Simulation summary

gaseous GeH2(NMe2)2, name: bis(dimethylamino)germane; r2SCAN-D4//ωB97X-D3(BJ) (remark: not checked against measurements); vertical ionization energy 7.44 eV; IP_ad 7.19 eV
amorphous Si₃N₄ with 4.3×10¹⁴ cm⁻² NH₂ and 4.3×10¹⁴ cm⁻² NH, reaction C5H9O2* + H* → tBuCOOH at a full inhibitor layer of pivalic acid (bound by tBuCOOH + NH2* → C5H9O2* + NH3; 3.4 per nm²), surface cell area 1.16 nm²; r2SCAN+rVV10 (remark: this method missed its lab check on layers' densities and losses; its edge-sharing tetrahedra may be unusually reactive; one patch of a glass that a learned potential made; the slab has a lower form); E_rxn, adsorbed final state 1.65 eV; energy of reaction to the separated products 3.91 eV; energy required to desorb the gaseous product 2.25 eV
rutile germanium dioxide, Ru atom occupying a Ge lattice site (RuGe), most stable geometry for each charge state; DFT-r2SCAN (remark: the supercell may bias an open shell's anisotropy; not checked against measurements); minimum principal component of the elastic dipole tensor for q = 0 (positive = expansive) 3.8 eV; intermediate eigenvalue of the elastic dipole tensor in charge state 0 (positive for lattice expansion) 7.0 eV; highest principal component of the elastic dipole tensor, P_max (charge state 0, positive for expansion of the host) 12.3 eV
the gas-phase insertion MoCl4 + SiCl2 → Mo(SiCl3)Cl3; collision theory for hard spheres 5 Å across (remark: not checked against measurements; no saddle was found, and the real rate may be far lower; may be far slower at low pressure); upper limit to log₁₀ k at 100 °C (high-pressure limit, k in cm³ molecule⁻¹ s⁻¹) -9.6; upper limit to log₁₀ k at 200 °C (high-pressure limit, k in cm³ molecule⁻¹ s⁻¹) -9.5; upper limit to log₁₀ k at 300 °C (high-pressure limit, k in cm³ molecule⁻¹ s⁻¹) -9.5; upper limit to log₁₀ k at 400 °C (high-pressure limit, k in cm³ molecule⁻¹ s⁻¹) -9.5
zinc blende Zn0.67Mg0.33O with Ti on 2.08% of the cation sites and compensating vacancies on 2.08% of the cation sites, stress-free, one quasi-random Zn30Mg16TiO48 cell; r2SCAN+rVV10; mean Bader net atomic charge on zinc 1.27 e; mean Bader net atomic charge on magnesium 1.73 e; mean Bader net atomic charge on titanium 2.21 e; mean Bader net atomic charge on oxygen -1.42 e
HF adsorbed on hydroxylated wurtzite ZnO(0001) with 5.6 bridging OH per nm², adsorbed as the whole molecule, 0.92 per square nanometre; HSE06-D3//r2SCAN+rVV10 (remark: not checked against measurements; the slab has an unscreened polarization field; at best metastable, as a reacted form is lower in r2SCAN+rVV10); adsorption energy, defined as E(adsorbate/surface) − E(surface) − E(free adsorbate) -0.46 eV
monoclinic zirconia, Sb atom occupying a Zr lattice site (SbZr), defects of charge +1 at 1×10²⁰ cm⁻³, no scattering by free electrons or holes, mean over crystal directions; PBEsol (partly with r2SCAN force constants) + T-matrix and Boltzmann transport (remark: the same calculation in r2SCAN missed its lab check on dopants that give free carriers; the defect's scattering is probably a little low; the host's anharmonic force constants fit less well than usual); relative lowering of the 300 K lattice thermal conductivity 16 %; increase in thermal resistivity at 300 K 18 m K/kW
the reaction MoO2(acac)2(g) + 2 N2H4(g) → Mo(s) + 4 HCN(g) + 6 CO(g) + 9 H2(g), acac: acetylacetonate; RPBE//rev-vdW-DF2 (remark: this method missed its lab check, putting depositions too far uphill); ΔE_rxn (electronic) 12.82 eV; Gibbs free energy of reaction at 200 °C and 1 bar partial pressure of each gas -0.57 eV; Gibbs free energy of reaction at 300 °C and 1 bar partial pressure of each gas -2.83 eV; Gibbs free energy of reaction at 400 °C and 1 bar partial pressure of each gas -5.10 eV